a Si dangling bond (backed by three O) with added NH2 near the interface of SiO2 on Si0.75Ge0.25(110) strained to Si (4.3 Å into the amorphous SiO2 from interface 2) was studied in HISS (remark: one site in one model; shallow levels aren't counted; a lower structure may be missing), where its stable charge across the gap of Si0.75Ge0.25 equals 0.00 e. Within TASK, an interstitial O defect in the near-interface region of a HfO₂/SiO₂/Si₀.₇₅Ge₀.₂₅(001) stack with the Si₀.₇₅Ge₀.₂₅ strained to match Si (0.9 Å into the amorphous SiO2 from interface 1, the upper (001) face of Si0.75Ge0.25 against SiO2, bonded to 2 Si at charge 0, bonded to 2 Si at charge -2) (remark: one site in one model; shallow levels aren't counted; the defect moves or rebonds away from this site; its depth differs with its charge) is found to have a stable charge across the gap of Si0.75Ge0.25 of -2 e.